Computed values

[r2SCAN+rVV10] Hg₄TeSeS₂ [I4̄2m]: field gradient Vzz (Te) = 4.61 ×10²¹ V/m², field gradient's asymmetry (Te) = 0.00, field gradient Vzz (Se) = 7.49 ×10²¹ V/m², field gradient's asymmetry (Se) = 0.00, field gradient Vzz (S) = -2.52 ×10²¹ V/m², field gradient's asymmetry (S) = 0.00
[DFT-r2SCAN] GaRuCo₂C [P4/mmm]: field gradient Vzz (C) = -0.04 ×10²¹ V/m², field gradient's asymmetry (C) = 0.00
[r2SCAN+rVV10] CdCs₂Cl₃F [Immm]: field gradient Vzz (F) = 9.83 ×10²¹ V/m², field gradient's asymmetry (F) = 0.07
[DFT-r2SCAN] NiCu7Zn4 [P-1]: field gradient Vzz (Ni) = 1.54 ×10²¹ V/m², field gradient's asymmetry (Ni) = 0.65, quadrupole coupling size (Ni) = 6.03 MHz, highest NQR line (Ni) = 3.22 MHz
[DFT-r2SCAN] Cs4UO2(PO4)2 [P42/nmc]: field gradient Vzz (Cs) = 4.64 ×10²¹ V/m², field gradient's asymmetry (Cs) = 0.07, quadrupole coupling size (Cs) = 0.385 MHz, highest NQR line (Cs) = 0.082 MHz, field gradient Vzz (U) = 83.0 ×10²¹ V/m², field gradient's asymmetry (U) = 0.00
[r2SCAN+rVV10] Bi₂PtLa [P4/nmm]: field gradient Vzz (La) = -4.56 ×10²¹ V/m², field gradient's asymmetry (La) = 0.00, quadrupole coupling size (La) = 22.7 MHz, highest NQR line (La) = 4.87 MHz
[DFT-r2SCAN] W₂BiKO₈ [C2/c]: field gradient Vzz (K) = -0.41 ×10²¹ V/m², field gradient's asymmetry (K) = 0.46, quadrupole coupling size (K) = 0.597 MHz, highest NQR line (K) = 0.309 MHz, field gradient Vzz (Bi) = 14.4 ×10²¹ V/m², field gradient's asymmetry (Bi) = 0.11
[DFT-r2SCAN] Ir₄Fe₃W₂ [C2/m]: field gradient Vzz (W) = 4.76 ×10²¹ V/m², field gradient's asymmetry (W) = 0.87
[r2SCAN+rVV10] C₆H₉ClN₂O₆S [P2₁]: field gradient Vzz (S) = 2.65 ×10²¹ V/m², field gradient's asymmetry (S) = 0.12, quadrupole coupling size (S) = 4.45 MHz, highest NQR line (S) = 2.23 MHz, field gradient Vzz (Cl) = 0.64 ×10²¹ V/m², field gradient's asymmetry (Cl) = 0.33
[DFT-r2SCAN] Al₂AgCu₂ [P4/mbm]: field gradient Vzz (Al) = 2.72 ×10²¹ V/m², field gradient's asymmetry (Al) = 0.32, quadrupole coupling size (Al) = 9.65 MHz, highest NQR line (Al) = 2.84 MHz
[DFT-r2SCAN] MgLa₂O₂Se₂ [P4̄m2]: field gradient Vzz (La) = 8.74 ×10²¹ V/m², field gradient's asymmetry (La) = 0.28, quadrupole coupling size (La) = 43.5 MHz, highest NQR line (La) = 9.25 MHz, field gradient Vzz (Mg) = -0.37 ×10²¹ V/m², field gradient's asymmetry (Mg) = 0.00
[r2SCAN+U] MnP4O12 [C2/c]: field gradient Vzz (Mn) = -3.97 ×10²¹ V/m², field gradient's asymmetry (Mn) = 0.96, quadrupole coupling size (Mn) = 31.7 MHz, highest NQR line (Mn) = 8.43 MHz